First-principles data

Formula; Symmetry; Functional; Volume [Å³/atom]
RbLaZnTe3; C2/m; DFT (r2SCAN); 37.7
Ga₂LiSbSe₂; P6₃mc; r2SCAN+rVV10; 25.1
Cu2ZnSnO4; P2/c; hybrid DFT (HSE06); 12.5
InMg₄PTe₄; Imm2; hybrid DFT (HSE06); 31.9